With rev-vdW-DF2, we obtain for SnNi2Se2S (C2/m, #12) an electronic density of states near the Fermi level (within about 0.4 eV) of 0.540 states/eV per atom.
With DFT-PBEsol, we obtain for a neutral missing zinc atom (next to 6 Hf, 1 In and 4 Zn) in Hf2Zn3In (Fmmm, #69) (36-atom cell) an electronic density of states near the Fermi level (within about 0.4 eV) of 0.522 states/eV per atom.
With DFT-r2SCAN, we obtain for Sc3ZnAl3Si2 (P-62m) an electronic density of states near the Fermi level (within about 0.2 eV) of 0.479 states/eV per atom.
Calculations on neutral antisite selenium on the carbon sublattice in Zr4SnC2Se (P-6m2, #187) (32-atom cell) with DFT-r2SCAN yield an average outward movement of the atoms coordinating the defect site of 0.212 Å and a max. displacement of host atoms of 0.219 Å.
Calculations on a neutral missing molybdenum atom in TaW2Mo (Imm2, #44) (36-atom cell, from the pure elements) with PET-OMAD-S (machine-learned potential) yield a ΔEf of 3.84 eV.
With PET-MAD-S 1.6 (machine-learned potential), we obtain for K substituting for Ba in BaIrGa6 (P4/mmm) (1 in 4) a substitution energy of 1.77 eV.
With HISS, we obtain for TaPt4 (I4/m, #87) an electronic density of states near the Fermi level (within about 0.2 eV) of 0.729 states/eV per atom.
Calculations on the IrBiP (001) surface (P2_1/c, #14) (8.8 Å film) with DFT-HSE06 yield a calculated bandgap energy of 0.00 eV.
Calculations on the InGaTe3 (001) surface (P2_1/c, #14) (16.6 Å film) with DFT-r2SCAN yield a valence band maximum below the vacuum level of 5.33 eV.
With DFT-PBEsol, we obtain for neutral antisite iron on the germanium sublattice in La2Fe2GeSi (P4mm, #99) (24-atom cell, from the pure elements) a ΔEf of 2.47 eV.
Calculations on a phosphorus-for-oxygen substitution in bixbyite yttria (1 in 24) with r2SCAN+D3(BJ)-ATM yield a total spin magnetic moment of the cell of 1 μB and a largest local magnetic moment (spin contribution) of 0.374 μB.
Calculations on the InGa2P3 (100) surface (C2, #5) (17.7 Å film) with DFT-r2SCAN yield a CBM depth below vacuum of 3.93 eV.
With DFT-PBEsol, we obtain for AuInSn (P6_3mc, #186) an electronic density of states near the Fermi level (within about 0.4 eV) of 0.400 states/eV per atom.
With SG4, we obtain for the (100) surface of Au2Cu2Sn (P4/mbm) (3.5 Å film) a workfunction of 4.32 eV.
Calculations on the Pd2TeSe6 (11-20) surface (P-31m, #162) (6.7 Å film) with DFT-r2SCAN yield an average nearest-neighbor distance of 2.503 Å, an extent of the slab's atomic coordinates along the surface normal of 5.247 Å and a shortest interatomic distance of 2.428 Å.
With DFT-r2SCAN, we obtain for SrPt4Sb6 (C2/c, #15) a cell parameter a of 9.290 Å, a unit cell dimension b of 8.952 Å, a lattice parameter c of 12.99 Å, a density of 9.829 g/cm3, an average nearest-neighbor distance of 2.677 Å and a cell angle beta (conventional cell) of 91.43 deg.